First-principles data

DFT (r2SCAN) predicts that Au2RuBr6 (R-3) (on the lattice of Ag2RuBr6) has a total magnetic moment per atom of 0.2 μ_B/atom.

MACE-MPA-0 (machine-learned potential) gives ordered GeAs0.25P0.75 (I4mm) (at 6 GPa) a volume per atom of 18 Å^3/atom.

DFT (r2SCAN) gives ZnTl2SnAs4 (I-42m) (remark: without LO-TO splitting) a highest phonon wavenumber at q = 0 (without LO–TO splitting) of 216 cm^-1.

DFT (r2SCAN) gives Y4ZrTa3As4 (C2/m) an average distance between Zr and its 8 nearest neighbours of 2.847 Å and an average distance between Ta and its 8 nearest neighbours of 2.824 Å.